Simulation summary

When epitaxial Rh strained to the in-plane lattice of Cu(110) (1 ML coverage) is calculated with r2SCAN+rVV10, the surface work function is 4.88 eV, the shortest distance between the first layer and substrate Cu atoms is 2.55 Å, the QTAIM (Bader) charge per atom of the first layer is -0.17 e, the absolute Hirshfeld spin moment per atom of the top layer is 0.79 Bohr magnetons and the d-band center of the topmost atomic layer (EF = 0) is -1.60 eV.
We ran transition-state theory on optB88-vdW//r2SCAN+rVV10 on the reaction [C2H3O2]* + HfCl4 → Cl* + [C2H3O2]HfCl3 at a full inhibitor layer of acetic acid (bound by AcOH + OH* → C2H3O2* + H2O; 3.4 per nm²), less one molecule per cell, on amorphous SiO2 with 4.1 OH/nm² (A = 1.45 nm², P = 10 Pa) (remark: not checked against measurements; one patch of a glass that a learned potential made; the slab has a lower form; with estimated vibrations) and found that its decadic logarithm of the rate coefficient in s⁻¹ for reaction out of the adsorbed state at 250 °C is -0.5.
When the reaction Ru(cymene)(chd)* → Ru(cyclo[CH2CHCHCHCHCH])(cymene)* + H* on Ru(0001) precovered with 5.7 NH per nm² (1.59 nm² cell, chd: 1,3-cyclohexadiene, cymene: p-cymene) is calculated with RPBE//rev-vdW-DF2 (remark: it binds differently on the clean surface), the change in transition-state energy from the clean surface, with both energies relative to the gas is 0.63 eV.
We ran scalar-relativistic r2SCAN on the Ge–I pair (neutral atoms, isolated) (screened-to-unscreened ratio of the internuclear potential, for the lowest state found) (remark: not checked against measurements) and found that its screening function at an interatomic distance of 2.2 Å is -0.000218.
We ran LAK on γ-TiCu [P4/nmm] (remark: not checked against measurements) and found that its areal ballistic conductance for transport normal to the (001) plane is 0.434 ×10¹⁵ S/m², its areal ballistic conductance for transport normal to the (100) plane is 0.703 ×10¹⁵ S/m², its areal ballistic conductance for transport normal to the (110) plane is 0.671 ×10¹⁵ S/m², its areal ballistic conductance for transport normal to the (101) plane is 0.668 ×10¹⁵ S/m², its areal ballistic conductance for transport normal to the (111) plane is 0.651 ×10¹⁵ S/m² and its orientation-averaged ballistic conductance per unit area is 0.623 ×10¹⁵ S/m².
When a Zn atom (neighbours O at 1.97, 1.99, 2.02, 2.23 and 2.33 Å; nearest metal Zn at 2.78 Å; 3.89 Å from the defect) at interstitial H (charge +1; as a hydroxyl; nearest metals Ga at 2.3 Å, Ga at 2.4 Å, Zn at 2.6 Å, Zn at 2.6 Å and Ga at 2.9 Å) in amorphous InGaZnO4 is calculated with r2SCAN ΔSCF (remark: not checked against measurements; a learned potential made the glass; without the cell's charged background, about 0.2 eV higher per unit of positive charge), the Zn 2p XPS binding energy shift vs. the mean over Zn atoms in the defect-free film is -0.01 eV.
When H2 adsorbed on a full inhibitor layer of pivalic acid (bound by tBuCOOH + OH* → C5H9O2* + H2O; 3.6 per nm²) on amorphous Al2O3 with 7.2 OH per nm² (1.11 nm² cell) is calculated with r2SCAN+rVV10 (remark: one patch of a glass that a learned potential made; the slab has a lower form), the shortest H–C distance between the molecule and the surface (H in the molecule, C in the surface) is 2.97 Å and the net charge of the adsorbed molecule by Bader charge analysis is 0.00 e.
When an In atom (with a share of the trapped electrons; neighbours O at 2.12, 2.16, 2.33 and 2.39 Å; nearest metal Ga at 2.64 Å; 2.3 Å from the defect) at an O vacancy holding one H (charge -1; as H on metal; the missing O was bonded to 2 In and 2 Zn; nearest metals Zn at 2.0 Å, In at 2.3 Å, In at 2.4 Å, Ga at 2.5 Å and Zn at 2.6 Å) in amorphous 3:1:1 indium-gallium-zinc oxide is calculated with LAK on r2SCAN geometries (remark: such values missed their lab check, which had only other elements; a learned potential made the glass; it may ionize in a larger cell; metals trap two of the electrons, and in HSE06 such forms are almost never as stable as charge +1; the sign means little, as η is near 1), the indium-115 quadrupolar coupling C_Q is 296 MHz and the electric-field-gradient (EFG) asymmetry η is 0.98.